- BaAuSb (I4₁md, #109): r²SCAN+rVV10 mean atoms-in-molecules (AIM) charge on Ba 1.35 e, mean atoms-in-molecules (AIM) charge on Au -0.82 e, mean atoms-in-molecules (AIM) charge on Sb -0.53 e
- Hf₄AuAlN₂ (P-6m2, #187): r2SCAN N(EF) with SOC 0.32 per eV per atom
- SrCa(SO4)2 (P-3m1): r²SCAN shifted to the HSE06 gap refractive index in the long-wavelength limit 1.56, high-frequency dielectric constant ε∞ 2.45, 589 nm refractive index 1.57, Δn (long-wavelength limit) 0.020, birefringence (λ = 589 nm) 0.020, constringence 80
- Au4Zn2In (R-3m): r2SCAN gold 5d density of states at the Fermi energy per eV per gold atom 0.069, zinc 3d density of states at the Fermi energy per eV per zinc atom 0.006, indium 5s density of states at the Fermi energy per eV per indium atom 0.13, indium 5p density of states at the Fermi energy per eV per indium atom 0.37
- Hf6ZnAl2 (P-62m): r2SCAN average QTAIM atomic volume of Hf 19.0 Å³, average QTAIM atomic volume of Zn 21.0 Å³, average QTAIM atomic volume of Al 22.5 Å³
- Mg₅FeCl₁₂ (C2/m, #12): HSE06 highest Fe on-site moment magnitude within atom-centered spheres 3.62 Bohr magnetons
- La₂RhPtZn₄ (Amm2, #38): r2SCAN shortest Rh–Zn distance 2.61 Å, shortest Pt–Zn distance 2.66 Å, shortest La–Rh distance 2.68 Å, shortest La–Pt distance 2.81 Å
- MgRh₂Bi₄ (R-3m, #166): r²SCAN+rVV10 per-atom electron population of the occupied Rh(4d) states 8.5, occupied Rh 4d band center relative to the Fermi level -2.21 eV, per-atom electron population of the occupied Bi(6s) states 1.8, occupied Bi 6s band center relative to the Fermi level -10.98 eV, per-atom electron population of the occupied Bi(6p) states 3.3, occupied Bi 6p band center relative to the Fermi level -3.05 eV